First-principles data

ZrNb2Tc (space group Immm), (001) surface by r2SCAN -> surface formation energy 2.4 J/m2
MgHgTe2 (space group I-42d), (0 0 1) surface plane by r2SCAN -> surface formation energy 0.3 J/m2